Simulation summary

TiNi5As (P4/mmm) / vdW-DF2 / D(E) averaged from about 0.2 eV below to about 0.2 eV above EF 0.475 states/eV per atom
Pt2BaP (I41/amd), biaxially strained by +4.5% in the (110) plane / HSE / D(E) averaged from about 0.2 eV below to about 0.2 eV above EF 0.199 states/eV per atom / strain energy Es 34.81 meV atom⁻¹ / average in-plane normal stress (+ tensile, − compressive) 4.813 GPa
Sn2AgCo (P-3m1) / vdW-DF / D(E) averaged from about 0.2 eV below to about 0.2 eV above EF 0.844 states/eV per atom / mean magnitude of the group velocity on the Fermi surface 4.374 10⁵ m/s / shear modulus (VRH average) 24.41 GPa / isotropic Young's modulus in the Voigt–Reuss–Hill (VRH) scheme 65.09 GPa / C11 92.98 GPa / C12 48.85 GPa
CuHgBeTe3 (Imm2) / HSE / D(E) averaged from about 0.2 eV below to about 0.2 eV above EF 0.260 states/eV per atom
IrTiZr (Imma) / GGA-PBEsol / D(E) averaged from about 0.2 eV below to about 0.2 eV above EF 0.802 states/eV per atom
Au8Ag (I4/mmm) / r2SCAN+rVV10 / D(E) averaged from about 0.2 eV below to about 0.2 eV above EF 0.235 states/eV per atom
Cd2Zn4Mn (I4/mmm) / HSE (remark: not the ground state) / D(E) averaged from about 0.2 eV below to about 0.2 eV above EF 0.381 states/eV per atom / spin polarisation near the Fermi level -29.12 % / highest spin magnetic moment among all atomic sites 4.253 μB
Ir3Hf2Y2 (R-3m) / HSE / D(E) averaged from about 0.2 eV below to about 0.2 eV above EF 0.258 states/eV per atom
CrFe4Rh (F-43m), +0.75% biaxial strain in the (001) plane / r²SCAN / D(E) averaged from about 0.2 eV below to about 0.2 eV above EF 0.941 states/eV per atom / spin polarisation near the Fermi level 70.30 % / highest spin magnetic moment among all atomic sites 3.210 μB
SbAlPAs (Pmm2) / r²SCAN / D(E) averaged from about 0.2 eV below to about 0.2 eV above EF 0.223 states/eV per atom
AlCuNb (Imma) / v2-sregTM / D(E) averaged from about 0.2 eV below to about 0.2 eV above EF 0.520 states/eV per atom
Np (P4/nmm), +3% biaxial strain in the (001) plane, other dimensions held / revTPSS / D(E) averaged from about 0.2 eV below to about 0.2 eV above EF 2.583 states/eV per atom
CdPd5Sb (P4/mmm), lattice fixed to that of Pd5InSb / r²SCAN / D(E) averaged from about 0.2 eV below to about 0.2 eV above EF 0.324 states/eV per atom
CuRu2Hf (P4/mmm), at 12 gigapascals / rSCAN / D(E) averaged from about 0.2 eV below to about 0.2 eV above EF 1.007 states/eV per atom
NbVCN (C2/m), at 3 gigapascals / r²SCAN / D(E) averaged from about 0.2 eV below to about 0.2 eV above EF 0.356 states/eV per atom
Pt3Nb (Pm-3m), +0.75% uniaxial strain parallel to [001] / AM05 / D(E) averaged from about 0.2 eV below to about 0.2 eV above EF 1.391 states/eV per atom / mean magnitude of the group velocity on the Fermi surface 2.458 10⁵ m/s
TiWSi2 (Pmn21), (010) in-plane biaxial strain of -3.6%, no out-of-plane cell relaxation / GGA-PBEsol / D(E) averaged from about 0.2 eV below to about 0.2 eV above EF 0.564 states/eV per atom / strain energy Es 59.23 meV atom⁻¹ / average in-plane normal stress (+ tensile, − compressive) -19.73 GPa
Ga4Ni2CoCa (R-3m), biaxially strained by +0.75% in the (10-10) plane / r²SCAN / D(E) averaged from about 0.2 eV below to about 0.2 eV above EF 0.494 states/eV per atom / strain energy Es 0.583 meV atom⁻¹ / average in-plane normal stress (+ tensile, − compressive) 1.056 GPa
Ni7V (Fm-3m), biaxially strained by +3% in the (001) plane / GGA-PBEsol / D(E) averaged from about 0.2 eV below to about 0.2 eV above EF 1.257 states/eV per atom / spin polarisation near the Fermi level -40.56 % / highest spin magnetic moment among all atomic sites 0.630 μB / strain energy Es 12.66 meV atom⁻¹ / average in-plane normal stress (+ tensile, − compressive) 6.232 GPa
L12 FePt3 (Pm-3m), -1.6% biaxial strain in the (001) plane / GGA-PBEsol (remark: not the ground state) / D(E) averaged from about 0.2 eV below to about 0.2 eV above EF 1.198 states/eV per atom / mean magnitude of the group velocity on the Fermi surface 3.046 10⁵ m/s / spin polarisation near the Fermi level -41.31 % / highest spin magnetic moment among all atomic sites 3.165 μB / strain energy Es 8.188 meV atom⁻¹ / average in-plane normal stress (+ tensile, − compressive) -5.809 GPa; vs lab value: unstrained FePt3 (Cu3Au type, Pm-3m): ordered moment 3.3 μB (for Fe, 0 K, saturation moment)
MnFeCoNi (R3m) / r²SCAN / D(E) averaged from about 0.2 eV below to about 0.2 eV above EF 0.832 states/eV per atom / mean magnitude of the group velocity on the Fermi surface 2.897 10⁵ m/s / spin polarisation near the Fermi level -51.56 % / highest spin magnetic moment among all atomic sites 2.944 μB
Ni7Co (R-3m) / HSE / D(E) averaged from about 0.2 eV below to about 0.2 eV above EF 0.492 states/eV per atom / spin polarisation near the Fermi level -57.38 % / highest spin magnetic moment among all atomic sites 2.193 μB
NiZr2HfSi4 (Pm), biaxially strained by -0.75% in the (010) plane / r²SCAN / D(E) averaged from about 0.2 eV below to about 0.2 eV above EF 0.493 states/eV per atom / strain energy Es 1.038 meV atom⁻¹ / average in-plane normal stress (+ tensile, − compressive) -1.355 GPa
In2KRbP2O (I4mm) / GGA-PBEsol / D(E) averaged from about 0.2 eV below to about 0.2 eV above EF 0.389 states/eV per atom
Mn2PtIn (F-43m), on the lattice of Mn2CoIn / GGA-PBEsol (remark: doubtful) / D(E) averaged from about 0.2 eV below to about 0.2 eV above EF 0.631 states/eV per atom
In2NiAg3Au2 (Amm2), lattice fixed to that of Au2Cu3NiIn2 / r2SCAN+rVV10 / D(E) averaged from about 0.2 eV below to about 0.2 eV above EF 0.315 states/eV per atom
Fe5Hf (F-43m), (001) in-plane biaxial strain of +2%, no out-of-plane cell relaxation / HSE / D(E) averaged from about 0.2 eV below to about 0.2 eV above EF 0.178 states/eV per atom / spin polarisation near the Fermi level 52.27 % / highest spin magnetic moment among all atomic sites 3.158 μB
Al4IrRh3 (P4/mmm), biaxially strained by -2% in the (110) plane / DFT-LDA / D(E) averaged from about 0.2 eV below to about 0.2 eV above EF 0.295 states/eV per atom
CuMnSc2Si4 (Amm2) / PBEsol+SOC / D(E) averaged from about 0.2 eV below to about 0.2 eV above EF 0.510 states/eV per atom / highest spin magnetic moment among all atomic sites 1.494 μB / maximum absolute site-resolved orbital moment m_orb 0.022 μB
AlPtCoTi (F-43m) / DFT-LDA / D(E) averaged from about 0.2 eV below to about 0.2 eV above EF 1.017 states/eV per atom / mean magnitude of the group velocity on the Fermi surface 2.376 10⁵ m/s / spin polarisation near the Fermi level -16.46 % / highest spin magnetic moment among all atomic sites 0.728 μB
AlZn2Y (P63/mmc) / MS-PBEl / D(E) averaged from about 0.2 eV below to about 0.2 eV above EF 0.231 states/eV per atom
Ga5ZnRu4 (P4/mmm) / HSE / D(E) averaged from about 0.2 eV below to about 0.2 eV above EF 0.274 states/eV per atom